Simulation summary

Task: estimate the r2SCAN+rVV10 result for Fm-3m Rh(111) on Pm-3m HoTl(111).
Answer: W_sep 3.79 J/m², shortest interfacial contact distance 2.60 Å and CPD 2.29 eV

Task: estimate the r2SCAN+rVV10 result for YGe₃ (001) on top of Cu (110), fit 3.
Answer: W_sep 2.42 J/m², shortest interfacial contact distance 2.35 Å and CPD -0.351 eV

Task: estimate the r2SCAN+rVV10 result for P21/m TiS3(001) on P3121 Se(10-10).
Answer: W_sep 0.272 J/m², shortest interfacial contact distance 3.34 Å and interface dipole barrier -0.0393 eV

Task: estimate the r2SCAN+rVV10 result for P-4m2 InGaAs2(112) [zincblende (110)] on Cc BiScO3(010).
Answer: W_sep 0.825 J/m², shortest interfacial contact distance 1.82 Å and interface dipole barrier 0.541 eV

Task: estimate the r2SCAN+rVV10 result for Ru(0001) on VN(110) (rock salt structure).
Answer: W_sep 4.18 J/m², W_adh (upper limit 2 × metal surface energy) 4.18 J/m², contact angle (CA) 73.3 deg and equilibrium interfacial distance d_0 1.78 Å

Q: What does r2SCAN+rVV10 give for CoPt (001) on top of Ba₃SnO (100)?
A: The W_sep is 2.48 J/m², the shortest interfacial contact distance is 2.78 Å and the CPD is 2.25 eV.

Task: estimate the r2SCAN+rVV10 result for CaS (100) on top of Ge₃N₄ (101̄0).
Answer: W_sep 1.11 J/m², shortest interfacial contact distance 2.18 Å and interface dipole barrier -0.268 eV

Q: What does r2SCAN+rVV10 give for Cmme Pb2OClF(010) on Fm-3m LaN(100)?
A: The W_sep is 0.412 J/m², the shortest interfacial contact distance is 3.16 Å and the interface dipole barrier is 0.910 eV.

Q: What does r2SCAN+rVV10 give for Im-3m V(100) on Pm-3m SrMg(100), fit 2?
A: The W_sep is 2.01 J/m², the shortest interfacial contact distance is 2.91 Å and the CPD is 0.421 eV.

Task: estimate the r2SCAN+rVV10 result for Na₂PtO₂ (011) on top of TiS₃ (101̄).
Answer: W_sep 0.546 J/m², shortest interfacial contact distance 2.77 Å and interface dipole barrier -2.53 eV

Task: estimate the r2SCAN+rVV10 result for Hf (0001) on top of TaB₂ (0001), fit 4.
Answer: W_sep 7.05 J/m², shortest interfacial contact distance 2.41 Å and CPD -1.60 eV

Q: What does r2SCAN+rVV10 give for R-3m Ge4As2Te7(0001) on P63mc PbI2(0001) [4H polytype]?
A: The W_sep is 0.203 J/m² and the shortest interfacial contact distance is 3.88 Å.